optB86b-vdW run on RuCo3 [No. 166] finished: total magnetic moment per atom = 1.10 μB per atom
PBEsol run on MnNi7 [Fm-3m] finished: total magnetic moment per atom = 0.96 μB per atom